HSE06 hybrid DFT run on ZrSe₂S (space group P2₁/m, No. 11) finished: calculated smallest direct gap = 1.39 eV
rev-vdW-DF2 run on YSbTe (space group P4/nmm, No. 129) finished: enthalpy of formation = -1.15 eV/atom
DFT (PBEsol) run on ScTaOs2 (space group Fm-3m) finished: phonon-limited resistivity along the most conductive direction at 300 K = 4.85 uOhm cm, ρ_max/ρ_min over crystal directions = 1.00, phonon-limited electrical resistivity at 77 K from the Ziman formula = 0.66 uOhm cm, temperature coefficient of the phonon-limited resistivity at 300 K = 0.37 % per K, Drude transport lifetime τ_tr at T = 300 K = 99.4 fs, DFT-PBEsol intraband plasma frequency = 3.18 eV
r2SCAN meta-GGA run on ScRh₃Ir₂ (space group P3̄m1, No. 164) finished: volume-normalized absorption cross-section of a small spherical particle in water, averaged over λ = 700–1350 nm = 2.2 μm² per μm³, volume-normalized absorption cross-section of a small spherical particle in water, averaged over λ = 400–700 nm = 11.5 μm² per μm³